diffusion of the pair of substitutional Si and a vacancy on Ta sites along the (10-13) twin boundary in WC-type TaN; PBEsol (remark: not checked against measurements; not relaxed in its magnetic state); migration barrier along the easiest direction, referenced to bulk: -1.13 eV; migration barrier in the easiest direction minus the bulk's, plus the segregation energy: -4.54 eV
amorphous 1:4:1 indium-gallium-zinc oxide, Ga atom (bonded to 5 O; 3.78 Å from the defect) at an O vacancy holding one H (charge -1; as H on metal; the missing O was bonded to 1 In, 1 Ga and 1 Zn; nearest metals Ga at 1.7 Å, In at 2.0 Å, Zn at 2.2 Å, Ga at 3.2 Å and Ga at 3.7 Å); r2SCAN (remark: such values missed their lab check; a learned potential made the glass; metals trap two of the electrons, and in HSE06 such forms are almost never as stable as charge +1); C_Q(⁷¹Ga): 10.4 MHz; electric field gradient asymmetry parameter: 0.73
Nb/Cu(100) (single adatom); transition-state theory on r2SCAN+rVV10 (remark: this method missed its lab check on barriers); per-path rate constant for hopping in the lowest-barrier direction at 25 °C: 6600 s⁻¹; per-path rate constant for hopping in the lowest-barrier direction at 100 °C: 360000 s⁻¹; per-path rate constant for hopping in the lowest-barrier direction at 250 °C: 3.5e+07 s⁻¹; per-path rate constant for hopping in the lowest-barrier direction at 400 °C: 4.3e+08 s⁻¹
bare (100) face of TiN, surface Ti atom (bonded to 5 N, and to Cl of the adsorbate; 0.1 Å below the adsorbate-free surface's top heavy atom; one of 2 alike) beside intact adsorbed SiMe2Cl2, surface concentration Γ = 0.86 nm⁻²; r2SCAN+rVV10 (remark: partly dissociated, with a bond stretched by over 18%; at best metastable, as a reacted form is lower); d$_{min}$(Ti–N): 2.02 Å; largest bonded Ti–N distance: 2.27 Å; titanium–chlorine bond distance to the adsorbate: 2.51 Å
2H-MoSe2 (P63/mmc), Pd on Mo's site; DD-RSH-CAM (remark: a charge may not be stable); lowest stable charge state q: -2 e
NbSi2 (P6222), free-standing 0.82 nm diameter [10-10] nanowire, 30 atoms per repeat, as Nb10Si20; PBEsol on rescaled r2SCAN geometries (remark: its moments gain little, and may vanish with more k-points); density of states at the Fermi level: 0.976 states/(eV atom)
α-cristobalite SiO$_2$(101) with a single-silanol density of 4.9 nm⁻², band of the torsion of OH bonded to Si (mixed with the bend of OH bonded to Si; one mode per cell) at the reacting site after the step O-HfI3* + NH3 → O-HfI2(NH2)* + HI (earlier: HfI4 binds at O-H and loses I as HI), cell area 1.6 nm²; rev-vdW-DF2 (remark: such values missed their lab check in r2SCAN+rVV10; the product may have lower forms); harmonic vibrational frequency: 857 cm-1
hydroxylated m-HfO$_2$(-111) (2.3 terminal OH nm⁻², 2.3 bridging OH nm⁻²), reaction O-H* + BH3 → O-BH2* + H2 (first ligand exchange), 1.31 nm² supercell; HSE06-D3(BJ)//r2SCAN+rVV10 (remark: other bonds change too); calculated gap between the highest occupied and lowest unoccupied levels of the thin slab at the transition state (surface states included): 5.91 eV; calculated E$_{gap}$ (thin slab, incl. surface states, after reaction, any gas product removed): 5.68 eV; E$_{HOMO}$ − E$_{vac}$ of the slab after the reaction step with any gaseous product removed: -7.53 eV; vacuum-referenced LUMO level of the slab after the step and desorption of any gaseous product: -1.85 eV
ZrHfO$_4$ (Pc), titanium–hydrogen defect pair ($\mathrm{Ti_{Hf}}$–$\mathrm{H_{i}}$), polar orthorhombic phase, Hf and Zr in alternate (001) planes, charge -2, spin 1/2, about C1 symmetry, nucleus: Hf with 1 H at 1.98 Å and 7 O at 2.06 to 2.49 Å, 3.61 Å from the atom with the most spin; DD-PBE0 on HSE06 geometries; integrated spin magnetization in the atom's Voronoi volume: 0.001 electrons
zinc blende AlN with Sb on 8.33% of the cation sites, stress-free, one quasi-random Al44Sb4N48 cell; HSE06 on r2SCAN+rVV10 geometries (remark: not checked against measurements); highest occupied level relative to that of the wurtzite phase, aligned at the anions: 0.26 eV; CBO with respect to the wurtzite phase (anion-aligned, positive if higher than in wurtzite): -0.37 eV
zinc blende AlN co-doped with 16.7% Be and 16.7% Ge on the cation sites, σ = 0, single SQS configuration, Al$_{32}$Be$_8$Ge$_8$N$_{48}$; LDA (remark: not checked against measurements); energy above the wurtzite phase: 7.4 meV per formula unit
a-InGaZnO$_4$ model prepared by cooling at 3 K/ps, O atom (bonded to 2 Ga and 1 Zn; 3.82 Å from the defect) at interstitial H (charge +1; as a hydroxyl; nearest metals Ga at 2.4 Å, Zn at 2.5 Å, In at 2.9 Å, Zn at 3.0 Å and Ga at 3.3 Å); r2SCAN (remark: such values missed their lab check; a learned potential made the glass); C_Q(¹⁷O): 4.43 MHz; electric field gradient asymmetry parameter: 0.16